Computed values

| compound | space group | case | functional | result |
|---|---|---|---|---|
| cubic Y₃AlN | Pm3̄m | - | r2SCAN | specific surface energy of the easiest face in its most favourable termination 1.02 J m⁻²; work function of the most stable termination of the lowest-energy surface 3.03 eV |
| cubic Ti₇MoN₈ | Fm3̄m | - | r2SCAN | specific surface energy of the easiest face in its most favourable termination 1.37 J m⁻²; work function of the most stable termination of the lowest-energy surface 2.84 eV |
| YNbC2 | Pnma | - | r2SCAN | specific surface energy of the easiest face in its most favourable termination 0.95 J m⁻² |
| KSc4As2Te3 | P63/mmc | - | r2SCAN | specific surface energy of the easiest face in its most favourable termination 0.52 J m⁻² |
| orthorhombic RbBa₃Si₄ | Pmmn | - | r²SCAN+rVV10 | specific surface energy of the easiest face in its most favourable termination 0.19 J m⁻² |
| cubic Cu₇Al | Fm3̄m | - | r2SCAN | specific surface energy of the easiest face in its most favourable termination 1.44 J m⁻²; work function of the most stable termination of the lowest-energy surface 4.83 eV |
| orthorhombic Hf₄AlN₂ | Cmcm | - | r2SCAN | specific surface energy of the easiest face in its most favourable termination 1.76 J m⁻²; work function of the most stable termination of the lowest-energy surface 3.77 eV |
| orthorhombic CaHf₂N₃ | Immm | - | r²SCAN+rVV10 | specific surface energy of the easiest face in its most favourable termination 1.30 J m⁻²; work function of the most stable termination of the lowest-energy surface 1.56 eV |
| Z-phase CrNbN | - | - | PBEsol | specific surface energy of the easiest face in its most favourable termination 1.19 J m⁻²; work function of the most stable termination of the lowest-energy surface 2.75 eV |
| monoclinic BaTh₂N₃ | C2/m | - | r2SCAN | specific surface energy of the easiest face in its most favourable termination 0.69 J m⁻²; work function of the most stable termination of the lowest-energy surface 2.47 eV |
| orthorhombic Mn₅AlB₆ | Pmmm | - | r2SCAN | specific surface energy of the easiest face in its most favourable termination 1.68 J m⁻²; work function of the most stable termination of the lowest-energy surface 4.13 eV; top-view Al coverage of the most stable facet 87 % |
| tetragonal BaLa₃SbTe₃ | P4/mmm | - | r2SCAN | specific surface energy of the easiest face in its most favourable termination 0.32 J m⁻²; work function of the most stable termination of the lowest-energy surface 1.95 eV |
| Ti2Ta14WSi4B18 | Cmmm | element: Si | r2SCAN | specific surface energy of the easiest face in its most favourable termination 2.69 J m⁻²; work function of the most stable termination of the lowest-energy surface 4.51 eV; top-view Si coverage of the most stable facet 78 % |
| tetragonal Ti₇V₂Os₈Si₂ | I4/mmm | element: Si | r2SCAN | specific surface energy of the easiest face in its most favourable termination 2.12 J m⁻²; work function of the most stable termination of the lowest-energy surface 4.88 eV; top-view Si coverage of the most stable facet 41 % |
| BaPaW2N6 | P4/mmm | - | r²SCAN+rVV10 | specific surface energy of the easiest face in its most favourable termination 0.64 J m⁻²; work function of the most stable termination of the lowest-energy surface 1.21 eV |
| BaLa3Sb2Te2 | P4/mmm | - | r²SCAN+rVV10 | specific surface energy of the easiest face in its most favourable termination 0.42 J m⁻²; work function of the most stable termination of the lowest-energy surface 2.49 eV |
| tetragonal BaAc₅Sb₂Te₃S | P4/mmm | - | r²SCAN+rVV10 | specific surface energy of the easiest face in its most favourable termination 0.66 J m⁻²; work function of the most stable termination of the lowest-energy surface 1.21 eV |
| CsSc12Si2Te12 | P-3m1 | - | r²SCAN+rVV10 | specific surface energy of the easiest face in its most favourable termination 0.43 J m⁻²; work function of the most stable termination of the lowest-energy surface 1.99 eV |
| Zr4N3 | C2/m | - | r2SCAN | specific surface energy of the easiest face in its most favourable termination 1.62 J m⁻²; work function of the most stable termination of the lowest-energy surface 2.79 eV |
| BaSr2La2YTe6 | P-4m2 | - | r²SCAN+rVV10 | specific surface energy of the easiest face in its most favourable termination 0.44 J m⁻²; work function of the most stable termination of the lowest-energy surface 2.02 eV |
| orthorhombic SrYSc₄Ga₂Si₂S₂ | Pmmn | - | r2SCAN | specific surface energy of the easiest face in its most favourable termination 0.40 J m⁻²; work function of the most stable termination of the lowest-energy surface 1.47 eV |
| trigonal BaTi₃₀Mo₆N₃₉ | P3̄1m | - | r2SCAN | specific surface energy of the easiest face in its most favourable termination 0.60 J m⁻²; work function of the most stable termination of the lowest-energy surface 2.69 eV |
| monoclinic KTi₆C₄O₄ | P2₁/m | - | r2SCAN | specific surface energy of the easiest face in its most favourable termination 0.45 J m⁻² |
| tetragonal Ac₁₁Cr₄ThN₂₀ | P4 | - | r2SCAN | specific surface energy of the easiest face in its most favourable termination 1.05 J m⁻² |